Computed values

We ran r2SCAN on r2SCAN+rVV10 geometries on an F atom (bonded to Hf of the surface) of reacted XeF2 (split into Xe (with no bond to the surface) and 2 × F (on Hf)) on a-HfO₂ with F coverage of 6.7 nm⁻² (coverage 0.84 per nm²) (remark: one small patch, and a learned potential made the glass; the surface is metastable, as it has a lower form; other products may be lower) and found that its Bader charge on F in the ground state is -0.71 e, its QTAIM charge of F in the presence of the core hole, including the hole's charge is 0.03 e and its core-hole-induced increase in the adsorbate's Bader electron count (overestimates CT) is 0.24.